Computed values

crystal	system	method	result
second activated complex formed as H3PO4 splits the niobium–oxygen bond of NbO(OH)2-ONbO(OH)2 (a cluster mimicking Nb2O5) in aqueous solution	3 further explicit waters, etchant at 1 mol/L, a path on which the metal first binds the new group; at this point: Nb-O breaks	B3LYP-D4/C-PCM	Nb-O distance (bond to the leaving group) 3.449 Å; magnitude of the imaginary frequency 59 cm-1
gaseous Nb(O)Et3⁻	doublet, anion of: triethyloxoniobium	ωB97X-D3(BJ)	Nb-O distance 1.735 Å; shortest Nb-C distance (center to ligand) 2.218 Å; longest Nb-C distance (center to ligand) 2.258 Å; smallest C-Nb-C angle 100 degrees; largest C-Nb-C angle 112 degrees; smallest C-Nb-O angle 104 degrees